1. NiO2H in P21/m, #11: r²SCAN+U formation energy -1.01 eV per atom [measured: NiO2H (phase not stated): formation enthalpy = -391.2 kJ/mol (298 K)]
2. Tl2O2F in C2/m: r²SCAN+rVV10 formation energy -1.10 eV per atom
3. Mn3YO6 in C2/m, #12: r²SCAN+U+rVV10 formation energy -2.44 eV per atom
4. NiFe4P in P-3m1, #164: DFT-r2SCAN formation energy -0.12 eV per atom
5. Ir6Mn6Re in I4mm, #107: DFT-r2SCAN formation energy -0.41 eV per atom
6. Ag2TcBr6 in R-3: r²SCAN+rVV10 formation energy -0.52 eV per atom
7. SnMgFr2Te4 in I-42m, #121: r²SCAN+rVV10 formation energy -0.90 eV per atom
8. KBa2GdSe4 in I4/mmm: r²SCAN+rVV10 formation energy -2.11 eV per atom
9. La(OH)3·H2O in Cm, #8: r²SCAN+D4 formation energy -1.74 eV per atom
10. Li2CsAs in R-3m, #166: r²SCANh formation energy -0.73 eV per atom
11. Lu2EuO4 in Pnma, #62: DFT-r2SCAN formation energy -3.62 eV per atom
12. Mg2BaP2 in P-3m1, #164: r²SCAN+rVV10 formation energy -1.13 eV per atom